1. PbZnO2 (space group P4mm, #99): rVV10 volume 16.6 Å³ per atom
2. Au4SnSb (space group R3, #146), at 8 GPa: r²SCAN volume 19.4 Å³ per atom